{"compound": "Ge dangling bond back-bonded to three Ge atoms near the HfO2/Ge(001) interface", "system": "depth 0.6 Å in the Ge, lower (001) face against HfO2, interface 2", "method": "hybrid DFT (HSE06)", "remark": "one site in one model; one charge is only metastable; this method failed its lab check on Si and SiC", "vertical transition level relative to the Ge valence band maximum, q = 0 → -1 [eV]": 0.49, "E(q = -1, geometry of q = 0) − E(q = -1, relaxed geometry) [eV]": 0.52, "configuration coordinate displacement ΔQ for the 0/-1 transition [amu^½ Å]": 5.4}
{"compound": "Cl-adsorbed AlN(10-10) (θ = 8.6 Cl/nm², initially adsorbate-free surface)", "system": "reaction HCl(g) → Cl(surface) + 1/2 H2(g), in-plane supercell area: 0.93 nm2", "method": "r²SCAN+rVV10", "remark": "not checked against measurements; a rebuilt layer, which a real surface needn't reach", "mean differential reaction energy over the range from zero to this coverage [eV]": -0.71}
{"compound": "oxidation of the Si–Ge bond in the SiGe cluster model Si(GeH3)2F-GeH3 by HO2⁻ in water", "system": "3 extra explicit H2O, [etchant] = 1 M, multistep oxidation pathway", "method": "r²SCAN-D4/SMD//B3LYP-D4", "remark": "this method missed its lab check; no saddle was found, so a constrained structure stands in for it", "G(TS1) − G(separated reactants) for Si–O formation at 25 °C [kJ mol⁻¹]": 27.1}
{"compound": "wurtzite OZn", "system": "P incorporated on the O sublattice, defect charge -1, concentration 1e20 cm⁻³, carrier-phonon scattering not included", "method": "PBEsol (partly with r²SCAN force constants) + T-matrix and Boltzmann transport", "remark": "the same calculation in r2SCAN missed its lab check on dopants that give free carriers; the defect's scattering is probably a little low; the change in the bonds probably reaches beyond the atoms calculated", "in-plane (⊥ c) lattice thermal conductivity at 300 K [W/(m·K)]": 30.7, "κL ∥ c at 300 K [W/(m·K)]": 34.4}
{"compound": "Sc substituting for Al at the Σ5 (310)[001] symmetric tilt grain boundary in L12 Al3Sc", "system": "0.95 solute atoms per nm²", "method": "r²SCAN + Landauer transport", "remark": "this method missed its lab check on pure metals' clean boundaries; may not be converged", "solute-induced increase in specific grain boundary resistance [fΩ m²]": 0.13, "AR [fΩ m²]": 1.92, "mean electron reflection probability [%]": 52.6, "area-normalized Landauer conductance [×10¹⁵ S/m²]": 0.2742}
{"compound": "PbTe", "space_group": "Fm-3m, cubic", "system": "decohesion between adjacent (110) planes, cleaved between atomic layers 2.31 Å apart, each surface terminated by both Pb and Te", "method": "HSE06 on r²SCAN geometries", "remark": "not checked against measurements", "relaxed work of separation W_sep in the 1×1 surface cell (both surfaces combined) [J/m²]": 0.661}
{"compound": "free-standing (010) slab of polar orthorhombic (Pca21) Hf0.5Zr0.5O2 with 6 cation layers", "system": "polar axis: c, ordering: alternate Hf/Zr planes, surface substitution: O → 2 F, count on each face: 1 per 27 Å² cell", "method": "HSE06 on r²SCAN+rVV10 geometries", "remark": "not checked against measurements", "surface energy γ (mean of both faces, relative to the crystal and free HF and H2O at 0 K) [J/m²]": 0.34, "energy with respect to the bulk monoclinic (P21/c) phase and isolated HF and H2O molecules at 0 K [meV per cation]": 160.7, "polymorph energy of the bulk from which the slab was cut, measured from the monoclinic (P21/c) bulk [meV per cation]": 66.5, "reaction energy relative to the bare film per O replaced by 2 F, consuming HF and releasing H2O (negative if favorable) [eV]": -2.466, "magnitude of the vacuum potential step across the slab [eV]": 0.01, "ionisation energy minus that of the adsorbate-free film (taken from the bulk valence band edge, mean of both sides) [eV]": 1.27}
{"compound": "Si-I", "system": "substitutional As impurity paired with an O interstitial defect, charge +1, atom: Si with 1 O at 1.60 Å, 2 Si at 2.33 Å and 1 As at 2.39 Å, 1.6 Å from the defect", "method": "r²SCAN ΔSCF", "remark": "such values missed their lab check; one k-point can split like atoms by about 0.3 eV; the frozen core may make Si's shifts 10 to 20% too large", "Si 2p XPS chemical shift relative to the defect-free host [eV]": 1.42, "initial-state term of ΔEB(Si 2p) (defective minus perfect crystal) [eV]": 1.11, "final-state contribution to the Si 2p core-level shift relative to the perfect crystal [eV]": 0.31}
{"compound": "h-BN-like Al0.75Sc0.25N with 8.33% La substitution on the cation sublattice, layers constrained to be planar", "system": "epitaxially strained to the (0001) plane of the wurtzite phase at -1% biaxial strain, single Al32Sc12La4N48 SQS", "method": "r²SCAN+rVV10", "remark": "the same calculation in HSE06 missed its lab check", "theoretical band-gap energy (counting any defect levels) [eV]": 1.87}
{"compound": "Ru2Si", "space_group": "Pnma, orthorhombic", "system": "(010) surface orientation, in-plane transport direction orthogonal to [100], no grain boundaries, purely diffuse surface scattering", "method": "r²SCAN + a Boltzmann size-effect model", "remark": "not checked against measurements; its bulk resistivity comes from a calculation that missed its lab check", "thin-film resistivity at 295 K and 5 nm thickness [μΩ-cm]": 68.8, "thin-film resistivity at 295 K and 10 nm thickness [μΩ-cm]": 57.1, "thin-film resistivity at 295 K and 20 nm thickness [μΩ-cm]": 51.4}
{"compound": "polar orthorhombic (Pca21) HfO2 with Y on 6.25% of the cation sites and compensating vacancies on 1.56% of the O sites", "system": "(001) film at -2% biaxial strain, one quasi-random Hf30Y2O63 cell", "method": "DFT (PBEsol)", "remark": "not checked against measurements", "lattice parameter a [Å]": 5.136, "b lattice parameter [Å]": 4.932, "c-axis lattice constant [Å]": 5.141}
{"compound": "silanol-terminated SiO2 (α-cristobalite, (101) face) with 4.9 single ≡Si–OH sites per nm²", "system": "C atom (in a molecule with no bond to the surface; bonded to H and 2 O) of intact adsorbed HCOOH, coverage = 0.61/nm2", "method": "r²SCAN on r²SCAN+rVV10 geometries", "remark": "less sure, as electrons probably drifted into a level that the hole pulls down", "Bader charge of C with the core hole (hole charge included) [e]": 0.53, "Bader electrons gained by the adsorbate upon core-hole creation (overestimates the charge transfer)": 0.13}